DFT results

We ran r2SCAN+rVV10 shifted to the HSE06 gap on Rb₂TiVS₄ (Fddd) and found that its n∞ is 2.15, its high-frequency dielectric constant is 4.63, its n at 589 nm is 2.31, its birefringence in the long-wavelength limit is 0.460, its birefringence (λ = 589 nm) is 0.833 and its direct absorption onset at α = 1 μm⁻¹ is 1.86 eV. When Pt2TeSe3 (C2/m) is calculated with r2SCAN+rVV10 shifted to the HSE06 gap, the n∞ is 4.02, the high-frequency dielectric constant is 16.2, the n at 589 nm is 4.43, the birefringence in the long-wavelength limit is 0.562, the birefringence (λ = 589 nm) is 1.815 and the direct absorption onset at α = 1 μm⁻¹ is 1.14 eV. We ran r2SCAN shifted to the HSE06 gap + spin-orbit coupling on SrBiCuS3 (Cmcm) and found that its n∞ is 2.93, its high-frequency dielectric constant is 8.56, its n at 589 nm is 3.60, its birefringence in the long-wavelength limit is 0.240, its birefringence (λ = 589 nm) is 0.768 and its direct absorption onset at α = 1 μm⁻¹ is 1.79 eV. We ran r2SCAN+rVV10 shifted to the HSE06 gap on Li₃PaBr₈ (R3̄m) and found that its n∞ is 1.93, its high-frequency dielectric constant is 3.72, its n at 589 nm is 2.02, its birefringence in the long-wavelength limit is 0.019, its birefringence (λ = 589 nm) is 0.038 and its direct absorption onset at α = 1 μm⁻¹ is 2.64 eV. We ran r2SCAN+rVV10 shifted to the HSE06 gap on Tl₃Y₂PuSe₆ (C2/m) and found that its n∞ is 2.58, its high-frequency dielectric constant is 6.68, its n at 589 nm is 2.77, its birefringence in the long-wavelength limit is 0.032, its birefringence (λ = 589 nm) is 0.023 and its direct absorption onset at α = 1 μm⁻¹ is 2.30 eV. When VTc2O8 (C2/m) is calculated with r2SCAN+rVV10 shifted to the HSE06 gap, the n∞ is 3.56, the high-frequency dielectric constant is 12.7, the n at 589 nm is 1.68, the birefringence in the long-wavelength limit is 1.082, the birefringence (λ = 589 nm) is 2.417 and the direct absorption onset at α = 1 μm⁻¹ is 1.01 eV. We ran r2SCAN+rVV10 shifted to the HSE06 gap on Cs2FeVS4 (Fddd) and found that its n∞ is 2.18, its high-frequency dielectric constant is 4.77, its n at 589 nm is 2.37, its birefringence in the long-wavelength limit is 0.434, its birefringence (λ = 589 nm) is 0.675 and its direct absorption onset at α = 1 μm⁻¹ is 2.94 eV. We ran r2SCAN+rVV10 shifted to the HSE06 gap on Rb₃LaTb₂Se₆ (C2/m) and found that its n∞ is 2.25, its high-frequency dielectric constant is 5.08, its n at 589 nm is 2.40, its birefringence in the long-wavelength limit is 0.112, its birefringence (λ = 589 nm) is 0.153 and its V-number is 11. We ran r2SCAN+U shifted to the HSE06 gap on Fe₂Ta₂O₇ (C2/m) and found that its n∞ is 1.97, its high-frequency dielectric constant is 3.88, its n at 589 nm is 2.02, its birefringence in the long-wavelength limit is 0.046, its birefringence (λ = 589 nm) is 0.054 and its V-number is 25. When Cd(BF₄)₂ (C2/c) is calculated with r2SCAN shifted to the HSE06 gap, the n∞ is 1.38, the high-frequency dielectric constant is 1.89, the n at 589 nm is 1.38, the birefringence in the long-wavelength limit is 0.011, the birefringence (λ = 589 nm) is 0.011 and the V-number is 120. When KH₃Cl₄ (R3̄c) is calculated with r2SCAN shifted to the HSE06 gap, the n∞ is 1.59, the high-frequency dielectric constant is 2.54, the n at 589 nm is 1.61, the birefringence in the long-wavelength limit is 0.125, the birefringence (λ = 589 nm) is 0.133 and the V-number is 49. We ran r2SCAN+rVV10 shifted to the HSE06 gap on Cs₂CoPd₂Se₄ (Fmmm) and found that its n∞ is 2.59, its high-frequency dielectric constant is 6.70, its n at 589 nm is 3.20, its birefringence in the long-wavelength limit is 0.184, its birefringence (λ = 589 nm) is 0.631 and its direct absorption onset at α = 1 μm⁻¹ is 2.11 eV.